Computed values

Crystal; Space group; System; Method; Remark; Result
PtW3; Pm-3n, no. 223; constrained to the V3Pt lattice; SCAN; doubtful; D(E) averaged from about 0.2 eV below to about 0.2 eV above E_F 0.733 states/eV per atom
Sc4Sb2SiP; P-3m1, no. 164; -; GGA-PBEsol; without LO-TO splitting; highest optical phonon frequency at Γ 336 cm-1